[optB88-vdW//rev-vdW-DF2] Cl-loss step SiCl2CH3* → SiClCH3* + Cl* on the ScSi(010) slab (Sc/Si-terminated, bulk cell edges c < a < b) (remark: the same calculation in rev-vdW-DF2 missed its lab check; no saddle was found on the path; a reactant or product has no intact minimum; further bonds break past the saddle): top of the proposed energy profile, referenced to the adsorbed reactant = 0.00 eV
[rev-vdW-DF2] Al(C2H5)3* → Al(C2H5)2* + C2H5* on the (110) face of RhAl, Al/Rh-terminated, with 3.0 CH2CHCH2 nm⁻² preadsorbed, periodic surface cell of 1.01 square nanometres (remark: this method missed its lab check on clean surfaces' barriers; it may split as it lands; the barrier may be too high, as the path starts above the reactants' lowest state; no saddle was found on the path): top of the proposed energy profile, referenced to the adsorbed reactant = 0.39 eV
[RPBE//rev-vdW-DF2] reaction Al(Me-amd)(CH3)2* → Al(CH3)2* + Me-amd* on Al/Cu-terminated η2-CuAl(001) (axes b < c < a), Me-amd: N,N'-dimethylacetamidinate (remark: no saddle was found on the path): top of the proposed energy profile, referenced to the adsorbed reactant = 0.04 eV, barrier along the proposed path, relative to the gas-phase reactant = -0.05 eV
[optB88-vdW//rev-vdW-DF2] the reaction Al(C2H5)2F* → Al(C2H5)F* + C2H5* on Al-terminated NiAl(100) (remark: the same calculation in rev-vdW-DF2 missed its lab check; no saddle, as the path falls straight to the products; the top lies below the separated reactants or products): top of the proposed energy profile, referenced to the adsorbed reactant = -0.05 eV, barrier along the proposed path, relative to the gas-phase reactant = -2.21 eV
[r2SCAN+rVV10//rev-vdW-DF2] reaction Ti(HCl)CpNCl* → TiCpNCl* + HCl* on N/Ti-terminated TiN(100) (remark: the same calculation in rev-vdW-DF2 missed its lab check; no saddle was found on the path; a reactant or product has no intact minimum): top of the proposed energy profile, referenced to the adsorbed reactant = 0.27 eV
[RPBE//rev-vdW-DF2] reaction Al(CH3CH(CH2)CH3)3* → Al(CH3CH(CH2)CH3)2* + CH3CH(CH2)CH3* on Al/Sc-terminated Al3Sc(111) precovered with 15.3 Al per nm², periodic surface cell of 2.03 square nanometres (remark: the surface itself rearranges; an adsorbed state may be short-lived; the layer rearranges into a higher form than its reference, and a lower one may exist; no saddle, as the path falls straight to the products; the reactant is unbound in this method, so this means little): top of the proposed energy profile, referenced to the adsorbed reactant = 0.02 eV
[r2SCAN+rVV10//rev-vdW-DF2] the reaction Rh(Me-amd)(CO)2* → Rh(CO)2* + Me-amd* on Rh(111) precovered with 5.1 C2H5 per nm², 1.57 nm² cell, Me-amd: N,N'-dimethylacetamidinate (remark: the same calculation in rev-vdW-DF2 missed its lab check on clean surfaces' barriers; a ligand is bound by another atom than usual; no saddle, and the path may rise further; the slab's lower magnetic state isn't used): top of the proposed energy profile, referenced to the adsorbed reactant = 1.33 eV
[r2SCAN+rVV10//rev-vdW-DF2] the reaction Co(CH2CHCH2)(CO)3* → Co(CH2CHCH2)(CO)2* + CO* on Si-terminated CoSi2(111) precovered with 6.1 I per nm², 1.49 nm² cell (remark: the same calculation in rev-vdW-DF2 missed its lab check on clean surfaces' barriers; the barrier may be far too high, as the path may not begin at the reactant's lowest pose; the layer rearranges into a higher form than its reference, and a lower one may exist; the search may have missed a lower arrangement of the layer; no saddle was found on the path): top of the proposed energy profile, referenced to the adsorbed reactant = 0.30 eV, barrier along the proposed path, relative to the gas-phase reactant = -0.21 eV
[r2SCAN+rVV10//rev-vdW-DF2] RuF5* dissociation to RuF4* + F* on the Ru/Si termination of CsCl-type RuSi(110), Si-precovered at 14.4 nm⁻², periodic surface cell of 0.97 square nanometres (remark: the same calculation in rev-vdW-DF2 missed its lab check on clean surfaces' barriers; an adsorbed state may be short-lived; it may split as it lands; no saddle was found on the path; further bonds break past the saddle): top of the proposed energy profile, referenced to the adsorbed reactant = 0.00 eV
[RPBE//rev-vdW-DF2] the reaction Ir(MeCp)(cod)* → Ir(cod)* + (MeCp)* on Ir(211) precovered with 7.7 CO per nm², 1.82 nm² cell, cod: 1,5-cyclooctadiene (remark: no saddle, and the path may rise further; the reactant is unbound in this method, so this means little): top of the proposed energy profile, referenced to the adsorbed reactant = 3.81 eV
[RPBE//rev-vdW-DF2] reaction Al(CH3)2Cl* → Al(CH3)Cl* + CH3* on Al-terminated Al3Ti(110) whose surface already holds 3.6 N(CH3)2 per nm², periodic surface cell of 1.4 square nanometres (remark: an adsorbed state may be short-lived; the layer rearranges into a higher form than its reference, and a lower one may exist; no saddle, as the path falls straight to the products; the reactant is unbound in this method, so this means little): top of the proposed energy profile, referenced to the adsorbed reactant = 1.04 eV
[r2SCAN+rVV10//rev-vdW-DF2] elementary step Al(CH3)3Cl* + * → Al(CH3)2Cl* + CH3* on Mo(321) (remark: the same calculation in rev-vdW-DF2 missed its lab check; no saddle, as the path falls straight to the products; further bonds break past the saddle; the top lies below the separated reactants or products): top of the proposed energy profile, referenced to the adsorbed reactant = -0.07 eV
[r2SCAN+rVV10//rev-vdW-DF2] reaction Si3H8* → SiH3SiH2* + SiH3* on the Co/Si termination of CoSi(100) precovered by Cl at 8.5 per nm², periodic surface cell of 1.17 square nanometres (remark: the same calculation in rev-vdW-DF2 missed its lab check on clean surfaces' barriers; the surface itself rearranges; it may split as it lands; the energy of spin polarization is rev-vdW-DF2's; no saddle, and the path may rise further; the slab's lower magnetic state isn't used): top of the proposed energy profile, referenced to the adsorbed reactant = 3.02 eV
[RPBE//rev-vdW-DF2] the reaction SiHBr2* → SiHBr* + Br* on Si-terminated tetragonal WSi2(112) (remark: no saddle, as the path falls straight to the products): top of the proposed energy profile, referenced to the adsorbed reactant = 0.34 eV
[RPBE//rev-vdW-DF2] Si(CH3)2(OC(CH3)(CHC(CH3)(O)))* → acac* + Si(CH3)2* on Cu(111), acac: acetylacetonate (remark: no saddle was found on the path): top of the proposed energy profile, referenced to the adsorbed reactant = 0.95 eV
[rev-vdW-DF2] reaction Si3H8* → SiH3SiH2* + SiH3* on Si-terminated MnP-type RhSi(011) (axes b < a < c) precovered with 4.4 CH2CHCH2 per nm², periodic surface cell of 1.58 square nanometres (remark: this method missed its lab check on clean surfaces' barriers; no saddle, and the path may rise further): top of the proposed energy profile, referenced to the adsorbed reactant = 2.81 eV, barrier along the proposed path, relative to the gas-phase reactant = 2.37 eV